Simulation summary

r²SCAN run on amorphous InGaZnO4 of low density (4.75 g/cm³), In atom (with a share of the trapped electrons; neighbours O at 2.14, 2.30 and 2.44 Å; nearest metal Zn at 3.24 Å; 3.88 Å from the defect) at interstitial H (charge -1; as a hydroxyl; nearest metals Ga at 2.3 Å, Zn at 2.5 Å, Ga at 2.7 Å, Ga at 2.8 Å and Zn at 3.0 Å) (remark: a learned potential made the glass; it may ionize in a larger cell; metals trap two of the electrons, and in HSE06 such forms are almost never as stable as charge +1; includes a lasting rearrangement of the glass) finished: change in atomic-sphere s occupancy Δn_s (same atom, with the defect minus without) = 0.34